DFT results

When ScZr3Fe in Pnma, No. 62 is calculated with r2SCAN meta-GGA, the states at the Fermi level per eV per atom of its element (Sc 3d) is 0.83, the states at the Fermi level per eV per atom of its element (Zr 4d) is 0.84 and the states at the Fermi level per eV per atom of its element (Fe 3d) is 0.34. When V6ZnAl5 in Immm, No. 71 is calculated with r2SCAN meta-GGA, the states at the Fermi level per eV per atom of its element (V 3d) is 0.37, the states at the Fermi level per eV per atom of its element (Zn 3d) is 0.009 and the states at the Fermi level per eV per atom of its element (Al 3p) is 0.097. We ran r2SCAN meta-GGA on Ag4Au3Zn4 in Imm2, No. 44 and found that its states at the Fermi level per eV per atom of its element (Ag 4d) is 0.037, its states at the Fermi level per eV per atom of its element (Au 5d) is 0.061 and its states at the Fermi level per eV per atom of its element (Zn 3d) is 0.004. When Pd5AuSn4 in Immm, No. 71 is calculated with r2SCAN meta-GGA, the states at the Fermi level per eV per atom of its element (Pd 4d) is 0.21, the states at the Fermi level per eV per atom of its element (Au 5d) is 0.092, the states at the Fermi level per eV per atom of its element (Sn 5s) is 0.11 and the states at the Fermi level per eV per atom of its element (Sn 5p) is 0.40. We ran r2SCAN meta-GGA on ScZrAl2 in P4/mmm, No. 123 and found that its states at the Fermi level per eV per atom of its element (Sc 3d) is 1.16, its states at the Fermi level per eV per atom of its element (Zr 4d) is 0.99 and its states at the Fermi level per eV per atom of its element (Al 3p) is 0.28. We ran r2SCAN meta-GGA on Y5Sc in Cm, No. 8 and found that its states at the Fermi level per eV per atom of its element (Y 4d) is 0.74 and its states at the Fermi level per eV per atom of its element (Sc 3d) is 0.80. We ran r2SCAN meta-GGA on Sc2AgSi3 in Fmmm and found that its states at the Fermi level per eV per atom of its element (Sc 3d) is 0.63, its states at the Fermi level per eV per atom of its element (Ag 4d) is 0.044 and its states at the Fermi level per eV per atom of its element (Si 3p) is 0.096. We ran r2SCAN meta-GGA on Ta11Ru in Immm, No. 71 and found that its states at the Fermi level per eV per atom of its element (Ta 5d) is 0.87 and its states at the Fermi level per eV per atom of its element (Ru 4d) is 0.41.